Simulation summary

[r2SCAN+rVV10] CsSe₂Y [No. 194]: conduction-band density-of-states effective mass = 1.2 m_e, effective density of states at the conduction band edge at 300 K = 3.3e+19 cm⁻³, spacing of the two lowest CBs = 0.26 eV, m_h = 0.96 m_e, density-of-states mass m_d* for holes = 3.2 m_e, N_V (300 K) = 1.5e+20 cm⁻³
[r2SCAN+rVV10] Ga₂MnSe₄ [No. 111]: conduction-band density-of-states effective mass = 0.21 m_e, effective density of states at the conduction band edge at 300 K = 2.4e+18 cm⁻³, gap to the next-higher conduction band in the same spin channel = 0.25 eV, m_h = 0.78 m_e, density-of-states mass m_d* for holes = 2.4 m_e, N_V (300 K) = 9.5e+19 cm⁻³
[r2SCAN+rVV10] Br₆Cs₂Os [No. 225]: conduction-band density-of-states effective mass = 4.2 m_e, effective density of states at the conduction band edge at 300 K = 2.2e+20 cm⁻³, gap to the next-higher conduction band in the same spin channel = 0.00 eV, spin splitting between the conduction band edges = 1.20 eV, m_h = 5.5 m_e, density-of-states mass m_d* for holes = 8.6 m_e
[r2SCAN+rVV10] AuHgNaS₂ [No. 49]: conduction-band density-of-states effective mass = 0.52 m_e, effective density of states at the conduction band edge at 300 K = 9.4e+18 cm⁻³, spacing of the two lowest CBs = 0.05 eV, m_h = 0.78 m_e, density-of-states mass m_d* for holes = 1.2 m_e, N_V (300 K) = 3.3e+19 cm⁻³
[r2SCAN+U] Co2CrV3(PO4)6 [P1]: conduction-band density-of-states effective mass = 8.0 m_e, effective density of states at the conduction band edge at 300 K = 5.7e+20 cm⁻³, gap to the next-higher conduction band in the same spin channel = 0.03 eV, spin splitting between the conduction band edges = 0.99 eV, m_h = 11 m_e, density-of-states mass m_d* for holes = 7.6 m_e
[r2SCAN+rVV10] C₆H₆Li₂O₆ [No. 12]: conduction-band density-of-states effective mass = 5.8 m_e, effective density of states at the conduction band edge at 300 K = 3.5e+20 cm⁻³, spacing of the two lowest CBs = 0.19 eV, m_h = 13 m_e, density-of-states mass m_d* for holes = 12 m_e, N_V (300 K) = 1e+21 cm⁻³
[r2SCAN+rVV10] Fr2LiGdAt6 [Fm-3m]: conduction-band density-of-states effective mass = 27 m_e, effective density of states at the conduction band edge at 300 K = 3.4e+21 cm⁻³, gap to the next-higher conduction band in the same spin channel = 0.04 eV, m_h = 1.0 m_e, density-of-states mass m_d* for holes = 4.2 m_e, N_V (300 K) = 2.2e+20 cm⁻³
[r2SCAN+rVV10] C₁₀H₈I₃N₂Sb [No. 2]: conduction-band density-of-states effective mass = 2.1 m_e, effective density of states at the conduction band edge at 300 K = 7.7e+19 cm⁻³, spacing of the two lowest CBs = 0.11 eV, m_h = 3.6 m_e, density-of-states mass m_d* for holes = 4.5 m_e, N_V (300 K) = 2.4e+20 cm⁻³